Calculated properties

* zinc-blende GaP [F-43m], C on Ga's site, charge -1, C relaxed off the site: r2SCAN on-site force constant of C (softest direction) 3.8 eV/Å², on-site force constant of C (intermediate direction) 21.8 eV/Å², on-site force constant of C (stiffest direction) 21.8 eV/Å²
* wurtzite OZn, carbon replacing oxygen (CO), neutral, 2 unpaired electrons: r2SCAN on-site force constant of C (softest direction) 8.1 eV/Å², on-site force constant of C (intermediate direction) 8.6 eV/Å², on-site force constant of C (stiffest direction) 14.5 eV/Å²
* wurtzite AlN [P63mc], carbon replacing aluminum (CAl), neutral, 1 unpaired electron, C relaxed off the site: r2SCAN on-site force constant of C (softest direction) 2.7 eV/Å², on-site force constant of C (intermediate direction) 30.6 eV/Å², on-site force constant of C (stiffest direction) 31.9 eV/Å²
* monoclinic HfO2 [P21/c], C on O's site, threefold O site, charge -2: HSE06 on-site force constant of C (softest direction) 4.9 eV/Å², on-site force constant of C (intermediate direction) 22.6 eV/Å², on-site force constant of C (stiffest direction) 41.3 eV/Å²